compound, space group, system, theory, calculated bandgap energy [eV]
Ru3Ga, P63/mmc, "(0001) surface, 4.3 Å film", LDA, 0.00
Hg2SSe(110), Pmc2_1, 11.0 Å thick film, LDA, 0.40
Hg2Zn8SeS5Te4, R3m, -, r²SCAN+SOC, 0.00
ZrSn2S6, C2/m, -, PBE+D3(BJ), 0.46